When ordered Hg0.5Zn0.5Se0.5Te0.5 [Pmn21] (+1% [100] uniaxial strain, lateral dimensions fixed) is calculated with GGA-PBEsol, the DOS near EF (about ±0.2 eV) is 0.021 states/eV per atom, the E_strained − E_unstrained is 0.573 meV per atom and the stress along the uniaxial loading direction (positive for tension) is 0.741 GPa. When ordered CuCdS0.5Se1.5 [Cmmm] (using the Cu2Ge2SSe3 cell parameters) is calculated with GGA-PBEsol, the DOS near EF (about ±0.2 eV) is 0.464 states/eV per atom. We ran WC on Pd3SeS5 [R3] and found that its DOS near EF (about ±0.2 eV) is 0.347 states/eV per atom. When Ce2FeO4 [I4/mmm] is calculated with PBEsol+SOC, the DOS near EF (about ±0.2 eV) is 1.500 states/eV per atom, the largest local magnetic moment (spin contribution) is 2.254 μB and the largest magnitude of the atomic orbital moment μL is 0.296 μB. We ran WC on Nb3Ir3Ge2Si [P-62m] (remark: doubtful: the average over energy may be far from the value at the Fermi level itself, and can even change the other way) and found that its DOS near EF (about ±0.2 eV) is 0.935 states/eV per atom. When KNi2S2 [I4/mmm] is calculated with GGA-PBEsol, the DOS near EF (about ±0.2 eV) is 1.118 states/eV per atom, the G_VRH is 27.00 GPa, the Young's modulus E in the Hill approximation is 68.88 GPa, the C11 is 109.7 GPa, the C12 is 29.11 GPa and the C13 is 34.63 GPa. We ran TM on Ag3Pd2Sn [C2] (pressure: 5 GPa) and found that its DOS near EF (about ±0.2 eV) is 0.339 states/eV per atom. When ZrAu3 [Pmmn] is calculated with OFR2, the DOS near EF (about ±0.2 eV) is 0.508 states/eV per atom. We ran GGA-PBEsol on V2Ir3Hg [P4/mmm] and found that its DOS near EF (about ±0.2 eV) is 0.927 states/eV per atom. We ran rMS-RPBEl on AcAgTeO6 [P312] and found that its DOS near EF (about ±0.2 eV) is 0.900 states/eV per atom. When Mo3Pt3Co2 [Pmm2] is calculated with GGA-PBEsol, the DOS near EF (about ±0.2 eV) is 0.984 states/eV per atom, the spin polarization P close to the Fermi level is -20.64 % and the largest local magnetic moment (spin contribution) is 1.400 μB. We ran GGA-PBEsol on IrNi3Ge2Si2 [Pm] and found that its DOS near EF (about ±0.2 eV) is 0.285 states/eV per atom.